Crystal & System & Method & Remark & Substrate deformation energy E_def,sub [eV] & E(adsorbate in adsorbed geometry) − E(relaxed free adsorbate) [eV] & E_int between the deformed adsorbate and surface [eV] & Nonlocal dispersion contribution to the adsorption energy [eV] \\
\hline
ZnEt2 adsorbed on GaN(0001), with H on three in four of the top Ga atoms & 0.95 intact molecules per nm² & r²SCAN+rVV10 & partly dissociated, with a bond stretched by over 18%; the slab has an unscreened polarization field; at best metastable, as a reacted form is lower in r2SCAN+rVV10; a bond of the surface opens & 1.52 & 2.65 & -5.79 & -0.62 \\